Calculated properties

[ωB97X-D3(BJ)] gaseous BCl2(acac)⁻, doublet, anion of: (acetylacetonato)dichloroborane: bond angle ∠(O–B–O) = 114 deg